Computed values

r2SCAN + one-dimensional multiphonon theory with HSE06 coupling gives the Ge$_\text{Si}$-Al$_\text{Si}$ complex in α-quartz silica (spin-polarized, total moment 1 μB at charge state 0 and 0 μB at charge state -1) (remark: from an extrapolated curve; near or past the s-wave limit, so it only shows fast capture; depends on where the coupling is taken; such values missed their lab check badly, and real capture can be far faster) a direct multiphonon capture cross-section at 300 K (hole capture at charge -1) of 1.2e-12 cm².

r2SCAN molecular dynamics gives the recoil ejection of O from the surface of bare amorphous HfO2 (kick along the outward normal to the O atom, which has 4 O-Hf bonds to the surface and lies 2.20 Å below the highest atom, 1.19 nm² cell at 0 K, one trajectory after a recoil of 11.48 eV) (remark: a learned potential made the glass) a rise of the O (at 48.05 fs) of 3.55 Å, a rise of the O (at 61.43 fs) of 4.07 Å and a rise of the O (at 73.87 fs) of 4.51 Å.